{"compound": "clean Co(0001)", "system": "surface Co atom (bonded to 9 Co, and to O of the adsorbate; 0.1 Å above the adsorbate-free surface's top heavy atom; one of 2 alike) beside the adsorbed product of the step OH* → O* + H* (earlier: OH is adsorbed alone), at a coverage of 1.19/nm²", "method": "PBEsol ΔSCF on r²SCAN+rVV10 geometries", "remark": "its calibration, in a metal, may not carry over; the product may have lower forms; about the mean of a spin-split line", "BE(Co 2p3/2) relative to the Fermi edge with single-line experimental calibration [eV]": 778.36}